[r²SCAN on r²SCAN+rVV10 geometries] bare Cu(111) surface, O atom (in C5MoO5; bonded to C; one of 5 alike) of the adsorbed product of the step Mo(CO)6 → Mo(CO)5* + CO*, adsorbed at a surface density of 1.14 × 10¹⁴ per cm² (remark: the product may have lower forms): Bader effective charge of oxygen in the ground state = -1.15 e, Q_Bader of O (final state, incl. core-hole charge) = -0.74 e, increase in the adsorbate's Bader electron population with the core hole (an overestimate of the charge transfer) = 0.81, peak-to-peak variation of the initial-state oxygen 1s shift among like atoms = 0.11 eV
[r2SCAN meta-GGA] sinoite (Si2N2O), Si-site Zn, defect charge of -2: Bader atomic charge at a single O site (distance to defect centre: 1.9 Å) = -1.52 e, Bader atomic charge at a single N site (distance to defect centre: 1.9 Å) = -2.19 e, average net Bader charge of 2 nitrogen atoms at a distance of 2.0 Å from the defect centre = -2.20 e, average net Bader charge of 4 silicon atoms at a distance of 3.0 Å from the defect centre = 3.15 e, average net Bader charge of 3 silicon atoms at a distance of 3.1 Å from the defect centre = 3.14 e, average net Bader charge of 2 nitrogen atoms at a distance of 3.2 Å from the defect centre = -2.33 e
[r2SCAN meta-GGA] one additional O atom incorporated in an amorphous Ti35Al15N50 matrix, in one cell, at the highest saddle of the easiest endless path, with nearby atoms Ti 1.80, Ti 1.94, N 2.41 Å away (remark: a learned potential made the glass): net Bader charge of the oxygen atom = -1.14 e, estimated oxygen partial volume v_O = 9.2 Å3, change in the cell's magnetic moment on adding O = -2.05 μB, maximum host-atom displacement (N atom) = 0.78 angstrom
[r²SCAN on r²SCAN+rVV10 geometries] α-cristobalite SiO2 (101) with silanol number αOH = 4.9 nm⁻² (single silanols), surface O atom (bonded to Si, and to Mo of the adsorbate; 0.3 Å below the adsorbate-free surface's top heavy atom) beside the adsorbed product of the step O-SiMe3* + MoO2Cl2 → O-MoO2Cl* + SiMe3Cl (earlier: SiMe3(NMe2) binds at O-H and loses NMe2 as HNMe2), adsorbed at a surface density of 0.61 × 10¹⁴ per cm² (remark: the product may have lower forms): Bader effective charge of oxygen in the ground state = -1.35 e, Q_Bader of O (final state, incl. core-hole charge) = -0.80 e
[r²SCAN on r²SCAN+rVV10 geometries] hydroxylated α-Al2O3(1-102) (4.1 terminal OH/nm², 4.1 bridging OH/nm²), surface O atom (bonded to 3 Al, and to Hf of the adsorbate; 1.3 Å below the adsorbate-free surface's top heavy atom) beside the adsorbed product of the step O-H* + HfCl4 → O-HfCl3* + HCl, adsorbed at a surface density of 0.82 × 10¹⁴ per cm² (remark: the product may have lower forms): Bader effective charge of oxygen in the ground state = -1.55 e, Q_Bader of O (final state, incl. core-hole charge) = -0.92 e
[r2SCAN meta-GGA] zircon (ZrSiO4), zirconium–oxygen divacancy (V(Zr)–V(O)), defect charge of -2: average net Bader charge of 2 oxygen atoms at a distance of 3.3 Å from the defect centre = -1.49 e, Bader atomic charge at a single Si site (distance to defect centre: 3.3 Å) = 3.19 e, average net Bader charge of 3 oxygen atoms at a distance of 3.4 Å from the defect centre = -1.47 e, Bader atomic charge at a single Si site (distance to defect centre: 3.5 Å) = 3.16 e, Bader atomic charge at a single O site (distance to defect centre: 3.5 Å) = -1.53 e, average net Bader charge of 2 zirconium atoms at a distance of 3.6 Å from the defect centre = 2.73 e
[r²SCAN on r²SCAN+rVV10 geometries] Ru(0001)-(2×2) with 0.25 ML of O in hcp sites, surface O atom (bonded to 3 Ru, and to Al of the adsorbate; 0.1 Å above the adsorbate-free surface's top heavy atom) beside intact adsorbed AlMe2Cl, adsorbed at a surface density of 0.99 × 10¹⁴ per cm²: Bader effective charge of oxygen in the ground state = -1.19 e, Q_Bader of O (final state, incl. core-hole charge) = -0.82 e
[r2SCAN meta-GGA] ZnGaInO4 [P2/m], Zn-site vacancy, Ga and Zn ordered in rows, charge -2, atom: O with 2 Ga at 1.83 to 1.96 Å and 1 Zn at 1.91 Å, 2.1 Å from the defect: ground-state partial charge on oxygen from Bader analysis = -1.27 e, change in O Bader charge relative to the perfect crystal = 0.03 e